First-principles data

compound & case & method & remark & projectile depth after 19.6 fs [Å] & projectile depth after 24.7 fs [Å] & projectile depth after 66.2 fs [Å] & projectile depth after 154 fs [Å] & projectile depth after 212.4 fs [Å] & projectile depth after 293.4 fs [Å] \\
\hline
Br/Si(100)-(2×1) (two Br per dimer, one on each atom) & one impact of a neutral 75 eV Ar atom, incidence normal to the surface, impact site 0.1 Å from the uppermost Si atom, passing 0.77 Å from Br sitting 2.1 Å above the top and 0.10 Å from Si sitting at the top, target at 0 K, depths relative to the host's topmost atom, positive down & r2SCAN molecular dynamics & one trajectory, not a mean & -2.74 & -2.43 & -0.80 & -1.21 & -2.47 & -5.25 \\